Simulation summary

Formula	Symmetry	Method	Remark	Result
Sr3Hf2S7	I4/mmm	LAK	doubtful: it includes the strain energy of another functional's geometry	ΔHf -2.07 eV per atom
cubic PtNiCoTa	F-43m, no. 216	PET-OMat-S (machine-learned potential)	doubtful: the cell is unstable against strain in DFT	single-crystal elastic constant C11 182.7 GPa; single-crystal elastic constant C12 253.5 GPa; single-crystal elastic constant C44 119.4 GPa